* tetragonal SnO, substitutional N on the O site neighboring the O vacancy: DFT (r2SCAN) metastable ε(+/0) − E<sub>v</sub> 0.34 eV, metastable ε(0/-) − E<sub>v</sub> 0.24 eV
* LaV<sub>3</sub>O<sub>9</sub> (P2<sub>1</sub>/m), (010) surface plane, outermost layer O, subsurface V: DFT (r2SCAN) E<sub>SS</sub> − E<sub>V</sub> (filled surface states) 0.24 eV, direction-averaged surface stress (tensile positive) 0.1 N/m
* YMgAu<sub>4</sub> (C2/m), (001) surface plane, outermost layer half a layer of Mg, subsurface Au: DFT (r2SCAN) outward relaxation of surface Mg atoms relative to the slab center -0.36 Å
* FeTa<sub>3</sub>S<sub>6</sub> (P6<sub>3</sub>22), (0001) surface plane, outermost layer 3 S, subsurface 3 Ta: DFT (r2SCAN) electron work function 5.98 eV
* ScAg<sub>3</sub>Au (I4/m), random-alloy phase: DFT (r2SCAN) heat of formation -0.32 eV atom⁻¹
* wurtzite InSb, Sb vacancy, in the growth that favours it most: r2SCAN+rVV10 with HSE06 band edges formation energy in the +3 charge state with the Fermi level at the valence band maximum 2.71 eV, formation energy in the +2 charge state with the Fermi level at the valence band maximum 2.68 eV, formation energy in the +1 charge state with the Fermi level at the valence band maximum 1.97 eV, formation energy in the -1 charge state with the Fermi level at the valence band maximum 2.37 eV, formation energy in the -2 charge state with the Fermi level at the valence band maximum 3.11 eV, formation energy in the -3 charge state with the Fermi level at the valence band maximum 3.50 eV
* Y3Cu3Sb4 (I-43d), interstitial H: hybrid DFT (HSE06) ε(+/0) − E<sub>v</sub> 0.63 eV, E<sub>c</sub> − ε(+/0) 0.00 eV
* wurtzite AlN (P63mc), Ge on Al's site next to Zr on Al's site: DFT (r2SCAN) (remark: the host may rearrange around Ge_Al–Zr_Al(-2)) ε(-/2-) − E<sub>v</sub> 4.71 eV